{"compound": "monoclinic In₈P₃As₅", "space_group": "Pm", "system": "-2% biaxial strain in the (001) plane", "method": "HSE06", "calculated smallest direct gap [eV]": 0.778}
{"compound": "cubic AgSn₃", "space_group": "Pm3̄m", "method": "PBE", "density [g/cm³]": 7.566, "mean distance to the nearest neighbour [Å]": 3.302, "lattice constant a [Å]": 4.670, "mean distance from the Sn site to its 12 nearest neighbours [Å]": 3.302}
{"compound": "CoVO4", "space_group": "Cmmm", "system": "+1% biaxial strain in the (100) plane", "method": "PBE", "density of states within about 0.2 eV of the Fermi level [states/eV per atom]": 0.537, "energy relative to the unstrained cell [meV/atom]": 2.904, "mean in-plane stress, positive in tension [GPa]": 5.300}
{"compound": "tetragonal BaSrZr₂O₆", "space_group": "I4̄2m", "method": "MACE-MPA-0 (machine-learned potential)", "volume [Å³/atom]": 14.9}
{"compound": "monoclinic Co₂Ni₃Si₁₀", "space_group": "C2/m", "method": "PET-OMat-S (machine-learned potential)", "remark": "without LO-TO splitting", "top optical phonon [cm-1]": 393}
{"compound": "monoclinic AgInCl₄", "space_group": "C2/m", "system": "-1.5% biaxial strain in the (100) plane", "method": "PBE+D3(BJ)", "static permittivity": 7.0}
{"compound": "B2 cobalt monoaluminide", "space_group": "Pm3̄m", "system": "at 1.5 GPa", "method": "PBE", "lattice constant a [Å]": 2.843, "density [g/cm³]": 6.207, "mean distance to the nearest neighbour [Å]": 2.462, "shortest distance from Co to its first shell of neighbours [Å]": 2.462, "longest distance from Co to its first shell of neighbours [Å]": 2.462, "change in volume [%]": -0.819, "measured": "CoAl (CsCl type, Pm-3m) at ambient pressure: a = 2.857 Å; CoAl (Pm-3m) at ambient pressure: density = 6.07 g/cm³ (pycnometric)"}
{"compound": "hexagonal AgCu₃InBi", "space_group": "P6̄m2", "method": "PET-MAD-S 1.6 (machine-learned potential)", "volume [Å³/atom]": 18.0}